Calculated properties

compound, system, method, remark, result
HCOOH* → COOH* + H* on Ru(10-15) with 1.2 chd per nm², "1.69 nm² cell, chd: 1,3-cyclohexadiene", harmonic transition-state theory on rev-vdW-DF2, this method missed its lab check on clean surfaces' barriers; any barrier to entering the layer is left out; the saddle is mainly another motion than the bond's breaking, "base-10 logarithm of the reaction probability per incident gas molecule at 300 °C, if not blocked by the layer 0.0"
MoF6(ads) → MoF5(ads) + F(ads) on Mo(110) at a CH3 precoverage of 3.6 nm⁻², 1.12 nm² cell, harmonic transition-state theory on optB88-vdW//rev-vdW-DF2, "the same calculation in rev-vdW-DF2 missed its lab check on clean surfaces' barriers; any barrier to entering the layer is left out; the saddle is mainly another motion than the bond's breaking; may be too fast, as any rise to the separated fragments isn't counted; further bonds break past the saddle", "base-10 logarithm of the reaction probability per incident gas molecule at 300 °C, if not blocked by the layer 0.0"
dissociation step RhCl(CO)2(ad) → RhCl(CO)(ad) + CO(ad) on Rh(211) precovered with 7.5 × 10¹⁴ CO/cm², 1.07 nm² cell, harmonic transition-state theory on r2SCAN+rVV10//rev-vdW-DF2, "the same calculation in rev-vdW-DF2 missed its lab check on clean surfaces' barriers; the saddle has no imaginary mode on a rigid slab; any barrier to entering the layer is left out; the saddle is mainly another motion than the bond's breaking; the slab's lower magnetic state isn't used; may be too fast, as any rise to the separated fragments isn't counted", "base-10 logarithm of the reaction probability per incident gas molecule at 300 °C, if not blocked by the layer 0.0"
WOCl3–Cl bond-breaking step WOCl4* → WOCl3* + Cl* on Si-terminated t-WSi2(112) with 3.2 N(CH3)2 nm⁻² preadsorbed, 1.24 nm² cell, harmonic transition-state theory on optB88-vdW//rev-vdW-DF2, "the same calculation in rev-vdW-DF2 missed its lab check on clean surfaces' barriers; the layer rearranges into a higher form than its reference, and a lower one may exist; any barrier to entering the layer is left out; may be too fast, as any rise to the separated fragments isn't counted", "base-10 logarithm of the reaction probability per incident gas molecule at 300 °C, if not blocked by the layer 0.0"
reaction Al(CH3CH(CH2)CH3)3* → Al(CH3CH(CH2)CH3)2* + CH3CH(CH2)CH3* on Al-terminated θ-CuAl2(001) precovered with 1.6 acac per nm², "1.83 nm² cell, acac: acetylacetonate", harmonic transition-state theory on rev-vdW-DF2, "this method missed its lab check on clean surfaces' barriers; any barrier to entering the layer is left out; only an estimate, as no saddle converged; may be too fast, as any rise to the separated fragments isn't counted", "base-10 logarithm of the reaction probability per incident gas molecule at 300 °C, if not blocked by the layer -3.0"
reaction AlH3(N(CH3)3)* → AlH3* + N(CH3)3* on Al-terminated Al3Ta(110) precovered with 7.2 Br per nm², 1.4 nm² cell, harmonic transition-state theory on rev-vdW-DF2, "this method missed its lab check on clean surfaces' barriers; the layer has a lower arrangement that the search missed; the surface itself rearranges; may include a further rebuilding of the surface; the saddle is mainly another motion than the bond's breaking; may be too fast, as any rise to the separated fragments isn't counted", "base-10 logarithm of the reaction probability per incident gas molecule at 300 °C, if not blocked by the layer -0.8"
the reaction H2O2* → 2 OH* on Ir(111) precovered with 1.9 (MeCp) per nm², 1.61 nm² cell, harmonic transition-state theory on optB88-vdW//rev-vdW-DF2, the same calculation in rev-vdW-DF2 missed its lab check on clean surfaces' barriers; any barrier to entering the layer is left out; no saddle was found on the path, "base-10 logarithm of the reaction probability per incident gas molecule at 300 °C, if not blocked by the layer 0.0"
the reaction NH3* → NH2* + H* on Al/Co-terminated CoAl(110) precovered with 6.6 AlCl per nm², 0.91 nm² cell, harmonic transition-state theory on optB88-vdW//rev-vdW-DF2, the same calculation in rev-vdW-DF2 missed its lab check on clean surfaces' barriers; any barrier to entering the layer is left out, "base-10 logarithm of the reaction probability per incident gas molecule at 300 °C, if not blocked by the layer -5.0"
the reaction SiH3CH3* → SiH2CH3* + H* on Si-terminated Mo3Si(110) precovered with 17.0 O per nm², 1.35 nm² cell, harmonic transition-state theory on optB88-vdW//rev-vdW-DF2, "the same calculation in rev-vdW-DF2 missed its lab check on clean surfaces' barriers; the layer has a lower arrangement that the search missed; the surface itself rearranges; counts from the reactant's rearranged layer; the top may be too high, as its layer is in a higher form than the reactant's; the search may have missed a lower arrangement of the layer; may include a further rebuilding of the surface", "base-10 logarithm of the reaction probability per incident gas molecule at 300 °C, if not blocked by the layer -5.1"
reaction Al(CH3CH(CH2)CH3)3* → Al(CH3CH(CH2)CH3)2* + CH3CH(CH2)CH3* on Al-terminated RuAl(100) precovered with 1.9 tmm per nm², "1.61 nm² cell, tmm: trimethylenemethane", harmonic transition-state theory on RPBE//rev-vdW-DF2, "any barrier to entering the layer is left out; may be too fast, as any rise to the separated fragments isn't counted", "base-10 logarithm of the reaction probability per incident gas molecule at 300 °C, if not blocked by the layer -26.0"
the reaction SiH3N(CH3)2* → N(CH3)2* + SiH3* on Si-terminated TaSi2(10-12) precovered with 3.9 N(CH3)2 per nm², 1.53 nm² cell, harmonic transition-state theory on rev-vdW-DF2, "this method missed its lab check on clean surfaces' barriers; the barrier may be far too high, as the path may not begin at the reactant's lowest pose; the layer rearranges into a higher form than its reference, and a lower one may exist; a lower path, on which other bonds change too, may exist; may be too fast, as any rise to the separated fragments isn't counted", "base-10 logarithm of the reaction probability per incident gas molecule at 300 °C, if not blocked by the layer -12.8"
reaction PtCl2(CO)2* → PtCl2(CO)* + CO* on Si-terminated PtSi(011) (axes b < a < c) precovered with 17.7 Pt per nm², 1.58 nm² cell, harmonic transition-state theory on optB88-vdW//rev-vdW-DF2, "the same calculation in rev-vdW-DF2 missed its lab check on clean surfaces' barriers; the surface itself rearranges; may be too fast, as any rise to the separated fragments isn't counted", log10 of the fraction of gas-phase collisions with the surface that lead to reaction at 300 °C 0.0
"SiH2Cl2* → SiH2Cl* + Cl* elementary reaction on Si-terminated IrSi ((011) facet, axes b < a < c) with an F precoverage of 5.1 per nm²", 1.57 nm² cell, harmonic transition-state theory on rev-vdW-DF2, "this method missed its lab check on clean surfaces' barriers; any barrier to entering the layer is left out; only an estimate, as no saddle converged", "base-10 logarithm of the reaction probability per incident gas molecule at 300 °C, if not blocked by the layer -5.2"
the reaction Co(tmeda)Cl2* → CoCl2* + tmeda* on Co/Si-terminated CoSi(100) precovered with 14.1 Si per nm², "1.56 nm² cell, tmeda: tetramethylethylenediamine", harmonic transition-state theory on rev-vdW-DF2, "this method missed its lab check on clean surfaces' barriers; the surface itself rearranges; a lower path, on which other bonds change too, may exist; only an estimate, as no saddle converged; may be too fast, as any rise to the separated fragments isn't counted; further bonds break past the saddle", log10 of the fraction of gas-phase collisions with the surface that lead to reaction at 300 °C 0.0
decomposition of SiHCl3* to SiCl3* + H* on the Ni/Si termination of NiSi(111) in the presence of preadsorbed nickel (7.8 atoms/nm²), 1.16 nm² cell, harmonic transition-state theory on optB88-vdW//rev-vdW-DF2, "the same calculation in rev-vdW-DF2 missed its lab check on clean surfaces' barriers; no saddle, as the path falls straight to the products; may be too fast, as any rise to the separated fragments isn't counted", log10 of the fraction of gas-phase collisions with the surface that lead to reaction at 300 °C 0.0
reaction NiCp(NO)* → Ni(Cp)* + NO* on Al/Ni-terminated NiAl(110) precovered with 4.3 C2H5 per nm², 0.94 nm² cell, harmonic transition-state theory on RPBE//rev-vdW-DF2, "the barrier may be too high, as the path starts above the reactants' lowest state; the layer rearranges into a higher form than its reference, and a lower one may exist; may be too fast, as any rise to the separated fragments isn't counted", "base-10 logarithm of the reaction probability per incident gas molecule at 300 °C, if not blocked by the layer -21.2"
reaction SiH2I2* → SiH2I* + I* on Si-terminated CoSi2(111) precovered with 2.7 Me-amd per nm², "1.49 nm² cell, Me-amd: N,N'-dimethylacetamidinate", harmonic transition-state theory on RPBE//rev-vdW-DF2, "the layer has a lower arrangement that the search missed; the barrier may be too low, as DFT didn't follow the whole path", "base-10 logarithm of the reaction probability per incident gas molecule at 300 °C, if not blocked by the layer -16.4"
reaction Al(C2H5)3* → Al(C2H5)2* + C2H5* on Al-terminated γ-TiAl(110) precovered with 8.8 Cl per nm², 1.37 nm² cell, harmonic transition-state theory on rev-vdW-DF2, "this method missed its lab check on clean surfaces' barriers; the surface itself rearranges; counts from the reactant's rearranged layer; the top may be too high, as its layer is in a higher form than the reactant's; the search may have missed a lower arrangement of the layer; may include a further rebuilding of the surface; the layer is metastable; any barrier to entering the layer is left out; may be too fast, as any rise to the separated fragments isn't counted", "base-10 logarithm of the reaction probability per incident gas molecule at 300 °C, if not blocked by the layer -4.9"
the reaction Sc(Me-amd)Cp2* → Sc(cyclo[CCHCHCHCH])(Me-amd)(Cp)* + H* on Sc/Si-terminated ScSi(010) (axes c < a < b), "Me-amd: N,N'-dimethylacetamidinate", harmonic transition-state theory on optB88-vdW//rev-vdW-DF2, the same calculation in rev-vdW-DF2 missed its lab check on barriers, log10 of the fraction of gas-phase collisions with the surface that lead to reaction at 300 °C 0.0
reaction Ti(CH3)Cl3* → Ti(CH2)Cl3* + H* on Al-terminated Al3Ti(110) precovered with 7.1 CH3 per nm², 1.4 nm² cell, harmonic transition-state theory on rev-vdW-DF2, "this method missed its lab check on clean surfaces' barriers; the layer has a lower arrangement that the search missed; the layer rearranges into a higher form than its reference, and a lower one may exist; the search may have missed a lower arrangement of the layer; the layer is metastable; a lower path may have been missed; may be too fast, as any rise to the separated fragments isn't counted", "base-10 logarithm of the reaction probability per incident gas molecule at 300 °C, if not blocked by the layer -17.4"